First-principles data

bare CoSi2(111), ending in a Si-Co-Si trilayer, surface Si atom (bonded to 3 Co and 2 Si, and to Cl and Hf of the adsorbate; 0.1 Å below the adsorbate-free surface's top heavy atom; one of 2 alike) beside reacted HfCl4 (split into Cl3Hf (on Co and Si) and Cl (on Co and Si)), coverage 0.91 per nm² by r2SCAN+rVV10 (remark: other products may be lower) -> Si-Co bond length (min) 2.23 angstrom, largest bonded Si–Co distance 2.27 angstrom, length of the shortest silicon–silicon bond 2.53 angstrom, upper end of the Si–Si bond-length range 2.55 angstrom, Si–Cl(ads) bond length 2.34 angstrom, Si–Hf(ads) bond length 2.80 angstrom